Relaxed structures from a DFT study of Mg on Si's site at the perfect screw dislocation in Si (Fd-3m)

They can include metastable forms and reference structures, such as a clean host or a free molecule. Learned potentials proposed many of the starting structures, and made any amorphous part.

The defect in the dipole's cell (MgSi575), relaxed in r2SCAN:
576
Lattice="20.3435 -18.8596 1.9249 19.8426 18.8596 -1.9245 0 0 15.3992" pbc="T T T"
Si 28.899 9.795 -0.936
Si 13.281 8.974 -0.699
Si 26.661 9.061 -0.718
Si 13.278 6.617 -0.63
Si 15.498 9.788 -0.562
Si 24.412 13.007 -0.569
Si 17.761 5.882 -0.461
Si 24.442 5.922 -0.516
Si 19.971 9.044 -0.494
Si 22.195 9.846 -0.529
Si 15.495 12.15 -0.54
Si 22.187 12.204 -0.485
Si 17.717 12.944 -0.456
Si 19.98 6.687 -0.445
Si 17.788 3.527 -0.318
Si 17.695 15.3 -0.333
Si 19.909 16.111 -0.302
Si 19.849 18.463 -0.059
Si 15.731 0.365 -0.027
Si 39.06 0.395 -0.005
Si 13.567 -0.455 0.05
Si 5.597 0.442 0.08
Si 28.766 0.494 0.301
Si 34.596 3.526 0.306
Si 24.632 -3.512 0.394
Si 13.501 -2.815 0.363
Si 5.492 2.787 0.357
Si 26.851 -2.709 0.532
Si 11.317 -3.708 0.648
Si 7.722 3.511 0.606
Si 11.306 -6.028 0.727
Si 7.714 5.887 0.7
Si 29.139 -6.661 0.829
Si 30.04 6.621 0.877
Si 30.029 8.993 0.93
Si 9.928 6.659 1.045
Si 9.926 9.024 0.963
Si 9.057 -6.701 1.054
Mg 32.429 2.455 1.133
Si 31.355 -5.882 1.163
Si 31.324 -3.5 1.243
Si 27.776 5.984 1.196
Si 12.16 9.776 1.178
Si 12.204 2.679 1.348
Si 27.758 3.664 1.276
Si 14.409 5.85 1.341
Si 25.549 9.844 1.251
Si 25.545 12.209 1.306
Si 14.359 12.972 1.347
Si 6.764 -2.668 1.381
Si 33.529 -2.692 1.442
Si 16.63 6.654 1.436
Si 23.325 6.706 1.417
Si 16.622 9.013 1.378
Si 23.319 9.063 1.379
Si 18.844 9.813 1.428
Si 4.544 -3.488 1.499
Si 25.562 2.79 1.541
Si 14.424 3.49 1.491
Si 21.103 5.905 1.487
Si 18.835 12.169 1.464
Si 21.055 12.971 1.461
Si 10.285 -0.553 1.604
Si 18.912 2.738 1.64
Si 21.123 3.549 1.622
Si 21.026 15.325 1.595
Si 33.424 -0.283 1.684
Si 25.488 0.432 1.849
Si 23.324 -0.382 1.922
Si 2.198 0.419 1.9
Si 12.403 0.354 1.884
Si 18.982 0.387 1.906
Si 35.694 0.423 1.862
Si 16.776 -0.432 1.956
Si 6.678 -0.341 2.027
Si 19.163 -16.113 2.174
Si 21.375 -15.303 2.197
Si 21.273 -3.536 2.209
Si 16.827 -2.785 2.187
Si 35.675 2.767 2.219
Si 21.353 -12.948 2.332
Si 19.092 -6.69 2.34
Si 21.307 -5.888 2.349
Si 14.616 -3.593 2.293
Si 23.482 -2.723 2.254
Si 4.367 3.576 2.282
Si 16.91 -12.187 2.382
Si 23.571 -12.147 2.406
Si 16.894 -9.84 2.433
Si 23.567 -9.789 2.439
Si 19.11 -9.042 2.384
Si 14.628 -5.949 2.424
Si 14.71 -13.007 2.481
Si 25.786 -6.626 2.51
Si 10.153 -2.777 2.515
Si 12.413 -9.104 2.632
Si 25.786 -8.982 2.574
Si 12.415 -6.752 2.638
Si 28.027 -3.489 2.577
Si 28.022 -5.858 2.695
Si 8.818 2.868 2.652
Si 28.778 0.58 2.831
Si 30.916 3.639 2.776
Si 31.111 5.943 2.818
Si 8.712 0.562 2.93
Si 28.897 9.813 2.915
Si 7.936 -5.875 3.043
Si 11.061 5.854 3.038
Si 32.501 -6.729 3.085
Si 7.946 -3.504 3.157
Si 30.236 -2.753 3.202
Si 28.779 2.881 3.208
Si 11.064 3.486 3.181
Si 13.284 6.643 3.224
Si 26.663 6.711 3.175
Si 13.276 9.008 3.152
Si 26.663 9.068 3.158
Si 24.438 5.929 3.342
Si 15.496 9.808 3.276
Si 22.192 9.838 3.317
Si 15.484 12.173 3.289
Si 24.41 12.996 3.268
Si 34.68 -3.507 3.377
Si 17.755 5.875 3.384
Si 19.976 6.681 3.4
Si 19.969 9.038 3.352
Si 22.186 12.196 3.36
Si 17.71 12.956 3.389
Si 36.912 -2.754 3.519
Si 3.395 -2.719 3.479
Si 15.563 2.7 3.473
Si 17.777 3.517 3.527
Si 24.45 3.575 3.47
Si 17.683 15.314 3.511
Si 19.901 16.114 3.548
Si 22.239 2.769 3.57
Si 36.861 -0.399 3.743
Si 26.752 -0.339 3.725
Si 3.243 -0.378 3.814
Si 15.602 0.357 3.83
Si 22.281 0.418 3.835
Si 32.464 0.439 3.815
Si 39.079 0.399 3.815
Si 19.83 18.463 3.81
Si 13.378 -0.461 3.932
Si 20.092 -0.4 3.861
Si 5.409 0.435 3.897
Si 22.501 -16.091 4.096
Si 18.058 -15.328 4.147
Si 17.946 -3.568 4.128
Si 20.156 -2.752 4.105
Si 30.373 -0.531 4.118
Si 24.627 -3.487 4.241
Si 13.487 -2.806 4.211
Si 5.478 2.794 4.206
Si 34.496 3.507 4.223
Si 18.024 -12.974 4.282
Si 24.692 -12.93 4.333
Si 20.241 -12.172 4.27
Si 20.227 -9.816 4.311
Si 15.753 -6.725 4.339
Si 22.436 -6.655 4.298
Si 17.97 -5.922 4.259
Si 15.757 -9.08 4.371
Si 22.448 -9.014 4.351
Si 24.657 -5.848 4.392
Si 26.844 -2.664 4.359
Si 32.243 2.75 4.44
Si 13.533 -12.246 4.45
Si 26.914 -12.148 4.503
Si 13.539 -9.892 4.513
Si 26.912 -9.793 4.515
Si 11.257 -3.532 4.462
Si 7.662 3.685 4.491
Si 11.265 -5.907 4.561
Si 7.673 6.004 4.565
Si 29.143 -6.68 4.683
Si 29.14 -9.039 4.758
Si 29.992 6.726 4.775
Si 9.929 9.028 4.814
Si 30.004 9.067 4.821
Si 9.051 -6.681 4.908
Si 9.924 6.669 4.89
Si 31.394 -6.009 4.999
Si 31.403 -3.688 5.063
Si 27.786 5.905 5.075
Si 12.157 9.782 5.055
Si 25.531 9.87 5.101
Si 6.774 -2.701 5.201
Si 12.217 2.65 5.226
Si 27.723 3.531 5.214
Si 14.41 5.838 5.187
Si 16.622 9.016 5.218
Si 23.312 9.067 5.231
Si 25.53 12.223 5.16
Si 14.376 12.926 5.221
Si 4.551 -3.506 5.335
Si 33.582 -2.776 5.332
Si 14.435 3.474 5.345
Si 21.095 5.911 5.337
Si 16.63 6.653 5.282
Si 23.314 6.71 5.269
Si 18.847 9.813 5.274
Si 18.838 12.172 5.305
Si 21.062 12.973 5.307
Si 25.521 2.789 5.43
Si 21.037 15.33 5.437
Si 8.692 0.53 5.451
Si 18.903 2.742 5.487
Si 21.113 3.556 5.471
Si 33.657 -0.414 5.626
Si 6.574 -0.376 5.73
Si 18.962 0.389 5.733
Si 25.668 0.444 5.669
Si 35.828 0.38 5.735
Si 16.774 -0.432 5.76
Si 23.448 -0.374 5.765
Si 2.197 0.415 5.797
Si 12.3 0.323 5.878
Si 19.187 -16.114 6.025
Si 21.395 -15.31 6.049
Si 16.821 -2.782 6.028
Si 14.612 -3.592 6.139
Si 21.281 -3.53 6.063
Si 23.495 -2.716 6.113
Si 35.665 2.717 6.075
Si 4.37 3.572 6.14
Si 21.363 -12.954 6.182
Si 16.887 -12.206 6.229
Si 19.1 -9.048 6.235
Si 19.09 -6.692 6.194
Si 21.309 -5.886 6.201
Si 14.662 -13.001 6.336
Si 23.58 -12.153 6.258
Si 16.879 -9.85 6.281
Si 23.569 -9.796 6.289
Si 14.63 -5.945 6.267
Si 25.794 -9.014 6.418
Si 12.408 -6.729 6.442
Si 25.783 -6.652 6.353
Si 28.001 -3.499 6.396
Si 8.826 2.754 6.357
Si 12.405 -9.084 6.46
Si 28.007 -5.865 6.536
Si 10.163 -2.887 6.508
Si 31.115 3.496 6.497
Si 30.356 -0.567 6.638
Si 31.132 5.865 6.6
Si 10.266 -0.58 6.782
Si 28.879 9.842 6.792
Si 7.919 -5.87 6.904
Si 30.249 -2.876 6.906
Si 11.043 5.847 6.881
Si 32.499 -6.723 6.982
Si 7.916 -3.504 7.036
Si 11.032 3.479 7.002
Si 26.642 6.737 6.995
Si 13.283 8.97 6.997
Si 26.649 9.084 6.992
Si 28.899 2.771 7.109
Si 13.28 6.614 7.068
Si 15.502 9.779 7.131
Si 15.502 12.135 7.149
Si 24.412 13.006 7.132
Si 34.706 -3.58 7.25
Si 17.761 5.888 7.237
Si 24.429 5.932 7.192
Si 19.971 9.046 7.206
Si 22.196 9.846 7.173
Si 22.186 12.204 7.215
Si 17.72 12.939 7.24
Si 3.415 -2.723 7.32
Si 15.581 2.711 7.335
Si 24.416 3.578 7.341
Si 19.982 6.689 7.256
Si 36.916 -2.775 7.386
Si 22.214 2.769 7.424
Si 17.79 3.531 7.384
Si 17.701 15.294 7.362
Si 19.913 16.106 7.395
Si 32.395 0.341 7.513
Si 36.874 -0.426 7.649
Si 22.276 0.415 7.641
Si 19.854 18.458 7.637
Si 3.374 -0.379 7.671
Si 20.072 -0.401 7.688
Si 26.652 -0.372 7.707
Si 15.732 0.368 7.673
Si 39.065 0.39 7.69
Si 13.569 -0.451 7.751
Si 5.6 0.435 7.778
Si 22.504 -16.091 7.959
Si 18.04 -15.332 7.971
Si 17.937 -3.564 7.975
Si 20.147 -2.752 7.951
Si 28.771 0.538 7.972
Si 18.017 -12.98 8.124
Si 20.236 -12.177 8.112
Si 22.433 -6.663 8.147
Si 17.962 -5.92 8.108
Si 24.635 -3.506 8.092
Si 13.502 -2.81 8.064
Si 5.498 2.781 8.055
Si 34.527 3.473 8.074
Si 24.695 -12.932 8.194
Si 20.224 -9.822 8.157
Si 15.752 -9.08 8.222
Si 22.444 -9.019 8.197
Si 15.744 -6.724 8.189
Si 24.655 -5.864 8.237
Si 26.855 -2.697 8.228
Si 32.31 2.646 8.244
Si 13.523 -12.225 8.303
Si 11.318 -3.702 8.35
Si 7.726 3.507 8.305
Si 26.909 -12.13 8.402
Si 13.523 -9.862 8.362
Si 26.908 -9.78 8.392
Si 11.305 -6.02 8.43
Si 7.714 5.882 8.399
Si 29.139 -6.673 8.526
Si 29.143 -9.036 8.609
Si 30.017 6.667 8.596
Si 9.927 6.652 8.745
Si 9.924 9.016 8.662
Si 30.023 9.025 8.652
Si 9.049 -6.668 8.771
Si 31.355 -5.906 8.861
Si 31.349 -3.534 8.942
Si 27.763 6.005 8.9
Si 12.16 9.76 8.878
Si 12.204 2.68 9.049
Si 27.748 3.687 8.984
Si 14.408 5.85 9.042
Si 25.546 9.85 8.966
Si 25.543 12.214 9.015
Si 6.765 -2.675 9.085
Si 16.629 6.655 9.137
Si 23.326 6.71 9.13
Si 16.621 9.014 9.081
Si 23.317 9.067 9.087
Si 18.844 9.813 9.129
Si 14.379 12.905 9.062
Si 4.543 -3.49 9.2
Si 33.583 -2.814 9.178
Si 14.423 3.491 9.192
Si 21.104 5.908 9.194
Si 18.834 12.168 9.165
Si 21.054 12.97 9.162
Si 10.285 -0.552 9.305
Si 18.909 2.742 9.348
Si 25.562 2.794 9.253
Si 21.12 3.552 9.338
Si 21.026 15.324 9.296
Si 33.488 -0.476 9.431
Si 25.491 0.433 9.546
Si 23.327 -0.382 9.621
Si 2.202 0.415 9.597
Si 12.403 0.355 9.585
Si 18.982 0.39 9.608
Si 35.706 0.358 9.578
Si 16.777 -0.429 9.657
Si 6.678 -0.346 9.727
Si 19.162 -16.119 9.863
Si 21.375 -15.305 9.891
Si 21.271 -3.54 9.908
Si 16.827 -2.783 9.888
Si 35.673 2.701 9.936
Si 21.351 -12.951 10.03
Si 19.085 -6.701 10.039
Si 21.302 -5.894 10.048
Si 14.616 -3.59 9.994
Si 23.48 -2.725 9.952
Si 4.371 3.573 9.977
Si 16.885 -12.22 10.075
Si 23.569 -12.15 10.105
Si 16.875 -9.862 10.128
Si 23.564 -9.792 10.138
Si 19.096 -9.057 10.082
Si 14.63 -5.945 10.126
Si 14.661 -13.025 10.171
Si 25.782 -6.633 10.208
Si 10.152 -2.776 10.219
Si 12.414 -9.094 10.338
Si 25.783 -8.987 10.273
Si 12.416 -6.745 10.341
Si 28.024 -3.507 10.265
Si 31.158 3.466 10.28
Si 28.018 -5.872 10.39
Si 8.817 2.867 10.353
Si 31.164 5.826 10.439
Si 28.786 0.556 10.483
Si 8.71 0.561 10.631
Si 11.059 5.852 10.74
Si 28.912 9.786 10.65
Si 32.505 -6.75 10.785
Si 7.936 -5.873 10.766
Si 28.913 2.855 10.812
Si 7.946 -3.502 10.87
Si 30.234 -2.793 10.881
Si 11.063 3.485 10.883
Si 13.283 6.64 10.926
Si 26.68 6.706 10.895
Si 13.275 9.004 10.857
Si 26.669 9.064 10.869
Si 15.499 9.793 10.991
Si 22.189 9.841 11.022
Si 15.49 12.152 11.013
Si 24.406 12.998 10.974
Si 34.718 -3.605 11.092
Si 17.753 5.876 11.088
Si 24.451 5.928 11.052
Si 19.973 6.682 11.104
Si 19.966 9.039 11.055
Si 22.183 12.198 11.064
Si 17.712 12.948 11.096
Si 36.925 -2.783 11.226
Si 3.394 -2.72 11.181
Si 15.558 2.701 11.176
Si 17.772 3.519 11.231
Si 24.472 3.573 11.187
Si 17.689 15.304 11.222
Si 22.253 2.769 11.28
Si 19.903 16.112 11.254
Si 26.762 -0.346 11.413
Si 3.242 -0.378 11.515
Si 36.882 -0.43 11.455
Si 32.498 0.31 11.455
Si 15.601 0.357 11.531
Si 22.287 0.417 11.537
Si 39.09 0.386 11.516
Si 19.832 18.462 11.518
Si 13.376 -0.461 11.633
Si 20.096 -0.4 11.561
Si 5.408 0.433 11.597
Si 22.507 -16.094 11.787
Si 18.046 -15.346 11.824
Si 17.947 -3.57 11.828
Si 20.157 -2.753 11.805
Si 30.366 -0.575 11.766
Si 24.626 -3.492 11.936
Si 13.486 -2.806 11.912
Si 5.477 2.793 11.906
Si 34.55 3.47 11.926
Si 18.012 -12.99 11.976
Si 24.691 -12.933 12.032
Si 20.231 -12.181 11.966
Si 20.22 -9.824 12.009
Si 22.442 -9.019 12.048
Si 15.753 -6.73 12.037
Si 22.432 -6.661 11.997
Si 17.97 -5.926 11.959
Si 26.845 -2.675 12.046
Si 13.546 -12.252 12.149
Si 15.758 -9.088 12.071
Si 24.654 -5.854 12.089
Si 32.348 2.608 12.055
Si 26.913 -12.152 12.202
Si 13.541 -9.898 12.213
Si 26.909 -9.798 12.214
Si 11.256 -3.534 12.164
Si 7.66 3.685 12.191
Si 11.266 -5.91 12.267
Si 7.672 6.005 12.266
Si 29.138 -6.69 12.38
Si 29.137 -9.047 12.457
Si 30.081 6.54 12.488
Si 30.049 8.942 12.518
Si 9.928 9.03 12.515
Si 9.059 -6.696 12.629
Si 9.923 6.671 12.591
Si 31.392 -6.03 12.695
Si 31.397 -3.713 12.752
Si 27.829 5.859 12.774
Si 12.156 9.784 12.758
Si 25.533 9.866 12.806
Si 6.771 -2.697 12.907
Si 12.213 2.649 12.928
Si 27.859 3.488 12.883
Si 14.407 5.837 12.89
Si 16.622 9.011 12.931
Si 23.312 9.066 12.932
Si 25.531 12.221 12.862
Si 14.37 12.935 12.935
Si 4.549 -3.504 13.039
Si 33.594 -2.847 13.011
Si 14.43 3.473 13.047
Si 21.097 5.909 13.038
Si 16.628 6.65 12.988
Si 23.317 6.708 12.972
Si 18.845 9.812 12.979
Si 18.838 12.17 13.012
Si 21.06 12.975 13.011
Si 25.606 2.777 13.116
Si 21.036 15.332 13.142
Si 8.691 0.531 13.152
Si 18.902 2.739 13.187
Si 21.114 3.554 13.171
Si 33.685 -0.499 13.271
Si 6.572 -0.372 13.434
Si 18.962 0.386 13.432
Si 25.686 0.432 13.367
Si 35.832 0.368 13.432
Si 16.773 -0.435 13.459
Si 23.458 -0.376 13.463
Si 2.198 0.416 13.499
Si 12.299 0.323 13.578
Si 19.194 -16.123 13.703
Si 21.399 -15.314 13.733
Si 16.819 -2.787 13.728
Si 14.61 -3.6 13.838
Si 21.283 -3.531 13.762
Si 23.499 -2.719 13.811
Si 35.727 2.712 13.775
Si 4.364 3.574 13.837
Si 21.359 -12.958 13.878
Si 16.888 -12.219 13.928
Si 19.099 -9.053 13.935
Si 19.089 -6.697 13.893
Si 21.308 -5.888 13.9
Si 14.669 -13.032 14.033
Si 23.577 -12.156 13.955
Si 16.878 -9.861 13.981
Si 23.564 -9.801 13.987
Si 14.628 -5.956 13.966
Si 25.789 -9.022 14.117
Si 12.406 -6.745 14.143
Si 25.774 -6.662 14.052
Si 27.977 -3.522 14.088
Si 8.823 2.755 14.059
Si 12.412 -9.106 14.162
Si 27.996 -5.882 14.233
Si 10.162 -2.887 14.209
Si 31.271 3.141 14.179
Si 30.268 -0.629 14.264
Si 31.227 5.636 14.358
Si 10.265 -0.581 14.482
Si 7.92 -5.872 14.607
Si 30.221 -2.92 14.588
Si 11.043 5.849 14.582
Si 32.496 -6.719 14.687
Si 7.916 -3.504 14.738
Si 11.03 3.481 14.704
Si 26.664 6.71 14.686
Si 28.975 2.701 14.838
Si 32.292 0.343 14.943
Si 34.695 -3.56 14.964
Si 3.413 -2.719 15.023
Si 15.579 2.708 15.033
Si 24.447 3.567 15.015
Si 36.913 -2.771 15.091
Si 22.234 2.765 15.109
Si 22.281 0.412 15.337
Si 3.372 -0.375 15.375
Si 20.074 -0.403 15.386
Si 26.644 -0.388 15.416
Si 36.867 -0.421 15.353
Si 20.148 -2.754 15.649
Si 22.496 -16.09 15.656
Si 18.079 -15.335 15.655
Si 17.937 -3.568 15.674
Si 18.022 -12.981 15.827
Si 20.238 -12.177 15.811
Si 22.432 -6.665 15.847
Si 17.961 -5.925 15.808
Si 24.694 -12.929 15.892
Si 20.226 -9.822 15.857
Si 15.751 -9.094 15.924
Si 22.445 -9.02 15.896
Si 15.741 -6.734 15.888
Si 24.653 -5.868 15.938
Si 13.541 -12.262 16.01
Si 26.908 -12.127 16.101
Si 13.523 -9.89 16.063
Si 26.909 -9.776 16.092
Si 29.144 -9.027 16.31
